formula  space group  case  method  remark  result
trinickel silicide  No. 221  vacancy-assisted germanium migration, initial Ge substitution on the Ni sublattice with an Ni vacancy, most stable pair places Ge on a Si site, chemical-potential bounds set by the pure elements or zero vacancy formation energy, no other compounds considered  optB86b-vdW on r2SCAN geometries  the same calculation in r2SCAN missed its lab check; an upper bound; diffusion in real samples may be far faster  E<sub>a</sub> for diffusion, equilibrium c<sub>v</sub>, Ni-rich 2.24 eV; E<sub>a</sub> for diffusion, equilibrium c<sub>v</sub>, Si-rich 1.64 eV
dimolybdenum carbide  No. 60  vacancy-assisted niobium migration, on the Mo site, paired with a V_Mo, axes a < c < b, rich limits from the pure elements or spontaneous vacancy formation, competing phases ignored  RPBE on r2SCAN geometries  the same calculation in r2SCAN missed its lab check; diffusion in real samples may be far faster  E<sub>a</sub> for diffusion, equilibrium c<sub>v</sub>, Mo-rich 5.01 eV; E<sub>a</sub> for diffusion, equilibrium c<sub>v</sub>, C-rich 4.74 eV
purple plague  No. 225  vacancy-assisted niobium migration, at an Al lattice site with a paired Al vacancy, rich limits bounded by the pure elements or by spontaneously forming vacancies, no competing compounds included  optB86b-vdW on r2SCAN geometries  the same calculation in r2SCAN missed its lab check; diffusion in real samples may be far faster  E<sub>a</sub> for diffusion, equilibrium c<sub>v</sub>, Au-rich 1.98 eV; E<sub>a</sub> for diffusion, equilibrium c<sub>v</sub>, Al-rich 2.64 eV
tungsten carbide  No. 187  vacancy-assisted bismuth migration, at a W lattice site with a paired W vacancy, rich limits bounded by the pure elements or by spontaneously forming vacancies, no competing compounds included  RPBE on r2SCAN geometries  the same calculation in r2SCAN missed its lab check; diffusion in real samples may be far faster  E<sub>a</sub> for diffusion, equilibrium c<sub>v</sub>, W-rich 9.18 eV; E<sub>a</sub> for diffusion, equilibrium c<sub>v</sub>, C-rich 8.78 eV
rhenium  No. 194  vacancy-assisted vanadium migration, substitutional on the Re site, paired with V_Re  optB86b-vdW on r2SCAN geometries  the same calculation in r2SCAN missed its lab check on differences between solutes  activation energy for diffusion including vacancy formation, thermal equilibrium vacancies 4.74 eV; extrinsic diffusion activation energy (fixed vacancy concentration) 1.40 eV
Ni-Al compound Ni<sub>2</sub>Al<sub>3</sub>  No. 164  vacancy-assisted silicon migration, at a Ni lattice site with a paired Ni vacancy, rich limits bounded by the pure elements or by spontaneously forming vacancies, no competing compounds included  r2SCAN  this method missed its lab check; the whole cell distorts, so it may depend on the cell's size; an upper bound; diffusion in real samples may be far faster  E<sub>a</sub> for diffusion, equilibrium c<sub>v</sub>, Ni-rich 4.88 eV; E<sub>a</sub> for diffusion, equilibrium c<sub>v</sub>, Al-rich 3.29 eV
ruthenium monosilicide  No. 221  vacancy-assisted gold migration, at a Ru lattice site with a paired Ru vacancy, rich limits bounded by the pure elements or by spontaneously forming vacancies, no competing compounds included  PBEsol on r2SCAN geometries  the same calculation in r2SCAN missed its lab check; may not be converged with the cell's size; an upper bound; diffusion in real samples may be far faster  E<sub>a</sub> for diffusion, equilibrium c<sub>v</sub>, Ru-rich 4.91 eV; E<sub>a</sub> for diffusion, equilibrium c<sub>v</sub>, Si-rich 3.99 eV
tungsten disilicide  No. 139  vacancy-assisted cadmium migration, at a Si lattice site with a paired Si vacancy, rich limits bounded by the pure elements or by spontaneously forming vacancies, no competing compounds included  RPBE on r2SCAN geometries  the same calculation in r2SCAN missed its lab check; may not be converged with the cell's size; diffusion in real samples may be far faster  E<sub>a</sub> for diffusion, equilibrium c<sub>v</sub>, W-rich 2.12 eV; E<sub>a</sub> for diffusion, equilibrium c<sub>v</sub>, Si-rich 2.58 eV
CuAl2  I4/mcm  Y migration by the vacancy mechanism, on Al's site, paired with a vacancy of Al, rich limits set by the pure elements or spontaneous vacancies, ignoring other compounds  optB86b-vdW on r2SCAN geometries  the same calculation in r2SCAN missed its lab check; an upper bound; diffusion in real samples may be far faster  E<sub>a</sub> for diffusion, equilibrium c<sub>v</sub>, Cu-rich 1.69 eV; E<sub>a</sub> for diffusion, equilibrium c<sub>v</sub>, Al-rich 1.93 eV
dinickel silicide  No. 62  vacancy-assisted yttrium migration, substitutional on the Ni site, paired with a Ni vacancy, b < a < c setting, chemical potentials limited by the elemental phases or spontaneous vacancy formation, competing compounds neglected  RPBE on r2SCAN geometries  the same calculation in r2SCAN missed its lab check; an upper bound; diffusion in real samples may be far faster  E<sub>a</sub> for diffusion, equilibrium c<sub>v</sub>, Ni-rich 2.09 eV; E<sub>a</sub> for diffusion, equilibrium c<sub>v</sub>, Si-rich 1.32 eV
molybdenum phosphide  No. 187  vacancy-assisted silver migration, at a Mo lattice site with a paired Mo vacancy, rich limits bounded by the pure elements or by spontaneously forming vacancies, no competing compounds included  PBEsol on r2SCAN geometries  the same calculation in r2SCAN missed its lab check; a structure wasn't relaxed in its final electronic state; diffusion in real samples may be far faster  E<sub>a</sub> for diffusion, equilibrium c<sub>v</sub>, Mo-rich 6.26 eV; E<sub>a</sub> for diffusion, equilibrium c<sub>v</sub>, P-rich 4.73 eV
IrSi  Pnma  Os migration by the vacancy mechanism, on Ir's site, paired with a vacancy of Ir, axes b < a < c, rich limits set by the pure elements or spontaneous vacancies, ignoring other compounds  r2SCAN  this method missed its lab check; an upper bound; diffusion in real samples may be far faster  E<sub>a</sub> for diffusion, equilibrium c<sub>v</sub>, Ir-rich 4.84 eV; E<sub>a</sub> for diffusion, equilibrium c<sub>v</sub>, Si-rich 3.38 eV
titanium trialuminide  No. 139  vacancy-assisted tungsten migration, initial W substitution on the Al sublattice with an Al vacancy, most stable pair places W on a Ti site, chemical-potential bounds set by the pure elements or zero vacancy formation energy, no other compounds considered  optB86b-vdW on r2SCAN geometries  the same calculation in r2SCAN missed its lab check; a lower, disordered structure isn't counted; an upper bound; diffusion in real samples may be far faster  E<sub>a</sub> for diffusion, equilibrium c<sub>v</sub>, Ti-rich 2.68 eV; E<sub>a</sub> for diffusion, equilibrium c<sub>v</sub>, Al-rich 3.21 eV
ditantalum nitride  No. 162  vacancy-assisted platinum migration, at a Ta lattice site with a paired Ta vacancy, rich limits bounded by the pure elements or by spontaneously forming vacancies, no competing compounds included  RPBE on r2SCAN geometries  the same calculation in r2SCAN missed its lab check; diffusion in real samples may be far faster  E<sub>a</sub> for diffusion, equilibrium c<sub>v</sub>, Ta-rich 5.20 eV; E<sub>a</sub> for diffusion, equilibrium c<sub>v</sub>, N-rich 4.03 eV
hafnium diboride  No. 191  vacancy-assisted vanadium migration, at a Hf lattice site with a paired Hf vacancy, rich limits bounded by the pure elements or by spontaneously forming vacancies, no competing compounds included  optB86b-vdW on r2SCAN geometries  the same calculation in r2SCAN missed its lab check; may not be converged with the cell's size; diffusion in real samples may be far faster  E<sub>a</sub> for diffusion, equilibrium c<sub>v</sub>, Hf-rich 10.39 eV; E<sub>a</sub> for diffusion, equilibrium c<sub>v</sub>, B-rich 7.26 eV
RhSi  Pnma  Cu migration by the vacancy mechanism, on Si's site, paired with a vacancy of Si, axes b < a < c, rich limits set by the pure elements or spontaneous vacancies, ignoring other compounds  optB86b-vdW on r2SCAN geometries  the same calculation in r2SCAN missed its lab check; diffusion in real samples may be far faster  E<sub>a</sub> for diffusion, equilibrium c<sub>v</sub>, Rh-rich 1.83 eV; E<sub>a</sub> for diffusion, equilibrium c<sub>v</sub>, Si-rich 3.40 eV
silver  No. 225  vacancy-assisted sodium migration, substitutional on the Ag site, paired with V_Ag  optB86b-vdW on r2SCAN geometries  the same calculation in r2SCAN missed its lab check on differences between solutes  activation energy for diffusion including vacancy formation, thermal equilibrium vacancies 1.47 eV; extrinsic diffusion activation energy (fixed vacancy concentration) 0.52 eV
trimolybdenum silicide  No. 223  vacancy-assisted rhodium migration, at a Mo lattice site with a paired Mo vacancy, rich limits bounded by the pure elements or by spontaneously forming vacancies, no competing compounds included  r2SCAN  this method missed its lab check; an upper bound; diffusion in real samples may be far faster  E<sub>a</sub> for diffusion, equilibrium c<sub>v</sub>, Mo-rich 4.43 eV; E<sub>a</sub> for diffusion, equilibrium c<sub>v</sub>, Si-rich 3.99 eV
ruthenium aluminide  No. 221  vacancy-assisted indium migration, at an Al lattice site with a paired Al vacancy, rich limits bounded by the pure elements or by spontaneously forming vacancies, no competing compounds included  PBEsol on r2SCAN geometries  the same calculation in r2SCAN missed its lab check; a structure wasn't relaxed in its final electronic state; an upper bound; the vacancy wasn't relaxed in its final electronic state; diffusion in real samples may be far faster  E<sub>a</sub> for diffusion, equilibrium c<sub>v</sub>, Ru-rich 5.58 eV; E<sub>a</sub> for diffusion, equilibrium c<sub>v</sub>, Al-rich 6.83 eV
titanium aluminum nitride (Ti<sub>2</sub>AlN)  No. 194  vacancy-assisted calcium migration, substitutional on the Al site, paired with V_Al  RPBE on r2SCAN geometries  the same calculation in r2SCAN missed its lab check; diffusion in real samples may be far faster  E<sub>a</sub> for diffusion, equilibrium c<sub>v</sub>, vs. bulk Al 3.46 eV
zirconium disilicide  No. 63  vacancy-assisted ruthenium migration, on Zr's site, paired with a Zr vacancy, axes c < a < b, rich limits from the pure elements or spontaneous vacancy formation, competing phases ignored  PBEsol on r2SCAN geometries  the same calculation in r2SCAN missed its lab check; diffusion in real samples may be far faster  E<sub>a</sub> for diffusion, equilibrium c<sub>v</sub>, Zr-rich 7.18 eV; E<sub>a</sub> for diffusion, equilibrium c<sub>v</sub>, Si-rich 4.90 eV
ZrN  Fm-3m  Be migration by the vacancy mechanism, on Zr's site, paired with a vacancy of Zr, rich limits set by the pure elements or spontaneous vacancies, ignoring other compounds  optB86b-vdW on r2SCAN geometries  the same calculation in r2SCAN missed its lab check; diffusion in real samples may be far faster  E<sub>a</sub> for diffusion, equilibrium c<sub>v</sub>, Zr-rich 5.77 eV; E<sub>a</sub> for diffusion, equilibrium c<sub>v</sub>, N-rich 2.96 eV
rhodium aluminide  No. 221  vacancy-assisted lithium migration, at an Al lattice site with a paired Al vacancy, rich limits bounded by the pure elements or by spontaneously forming vacancies, no competing compounds included  PBEsol on r2SCAN geometries  the same calculation in r2SCAN missed its lab check; may not be converged with the cell's size; diffusion in real samples may be far faster  E<sub>a</sub> for diffusion, equilibrium c<sub>v</sub>, Rh-rich 2.46 eV; E<sub>a</sub> for diffusion, equilibrium c<sub>v</sub>, Al-rich 4.40 eV
Mo3Al  Pm-3n  Sb migration by the vacancy mechanism, starting from Sb on Mo's site and a vacancy of Mo, whose lowest pair has Sb moved to Al's site, rich limits set by the pure elements or spontaneous vacancies, ignoring other compounds  optB86b-vdW on r2SCAN geometries  the same calculation in r2SCAN missed its lab check; an upper bound; diffusion in real samples may be far faster  E<sub>a</sub> for diffusion, equilibrium c<sub>v</sub>, Mo-rich 5.11 eV; E<sub>a</sub> for diffusion, equilibrium c<sub>v</sub>, Al-rich 4.80 eV